DFT results

compound & symmetry & system & theory & result \\
\hline
orthorhombic ordered GaP0.4Sb0.6 & Imm2, No. 44 & (100) slab, film thickness 6.2 Å & HSE06 & mean distance to the nearest neighbour 2.446 Å; distance between the film's outermost nuclei 4.822 Å; shortest distance between two atoms 2.329 Å \\
rhombohedral HfW2Fe9 & R-3m, No. 166 & neutral vacant Fe site (6-fold site), supercell of 36 atoms & r2SCAN & mean outward shift of the defect site's first shell of neighbours -0.159 Å; largest shift of a host atom 0.180 Å \\